Simulation summary

[HISS] interstitial H near the interface of SiO2 on 4H-SiC(11-20), 4.3 Å into the amorphous SiO2 from interface 1, bonded to 1 O at charge +1, bonded to 1 Si at charge -1 (remark: one site in one model; a metastable level in HSE06; its rebonding leaves an atom further out short of a bond; the H stays a proton, with its electrons on the stack's own atoms; the same calculation in HSE06 missed its lab check): position of the 0/-1 charge transition level relative to the valence-band maximum of 4H-SiC = 2.54 eV